Calculated properties

formula & symmetry & method & result \\
\hline
Ga$_7$CuSr$_2$ & P$\bar{4}$m2 & r2SCAN & ε$_1$ at 633 nm 3.5; imaginary part of the dielectric constant at a wavelength of 633 nm 27 \\
ZnIr$_5$Sc$_4$ & P4/mmm & r2SCAN & imaginary part of the interband dielectric function at 0.5 eV 43; imaginary part of the interband dielectric function at 0.75 eV 50; imaginary part of the interband dielectric function at 1 eV 59; imaginary part of the interband dielectric function at 1.25 eV 35; imaginary part of the interband dielectric function at 1.5 eV 23; imaginary part of the interband dielectric function at 2 eV 14 \\
ZnIrNiMg & F$\bar{4}$3m & r2SCAN & DOS at E$_F$ with SOC 0.38 per eV per atom; cohesive energy with SOC 3.77 eV per atom \\
VSb3(PO4)6 & R3 & r2SCAN+U & energy offset ΔE to the next same-spin valence band 0.00 eV; depth of the opposite-spin valence-band top below the VBM 2.09 eV \\
GaIn$_2$Sr$_4$ & R$\bar{3}$m & r2SCAN & occupation n_5s per In atom 1.6; E$_F$-referenced center of mass of the occupied In 5s partial DOS -5.14 eV; occupation n_5p per In atom 3.1; E$_F$-referenced center of mass of the occupied In 5p partial DOS -1.00 eV; occupation n_4s per Ga atom 1.8; E$_F$-referenced center of mass of the occupied Ga 4s partial DOS -5.63 eV \\
VTa$_2$O$_6$ & P$\bar{3}$1m & r2SCAN+U & distance to the convex hull 88 meV/atom; D$_{calc}$ 7.96 g/cc; SOC-corrected formation energy -2.941 eV per atom \\
Na2Y(CO3)F3 & Pbca & r2SCAN shifted to the HSE06 gap & n$_a$(589 nm) 1.49; refractive index along the b axis at 589 nm 1.57; refractive index for 589 nm light polarised parallel to the c-axis 1.57 \\
Sn$_3$Nb$_2$Ti$_4$C$_3$ & C2/c & r2SCAN & heat of formation -0.7 eV per atom \\
Y2AuSn3 & Fmmm & r2SCAN & heat of formation -0.5 eV per atom \\
BiPd$_3$P & Imma & r2SCAN & imaginary part of the interband dielectric function at 0.5 eV 39; imaginary part of the interband dielectric function at 0.75 eV 23; imaginary part of the interband dielectric function at 1 eV 28; imaginary part of the interband dielectric function at 1.25 eV 22; imaginary part of the interband dielectric function at 1.5 eV 22; imaginary part of the interband dielectric function at 2 eV 20 \\
BeBa$_2$As$_2$ & Ibam & r2SCAN+rVV10 & NN Be–As separation 2.42 Å; NN Ba–Be separation 3.18 Å \\
CuGeAsTe & R3m & HSE06 & theoretical SOC-corrected band gap 0.00 eV \\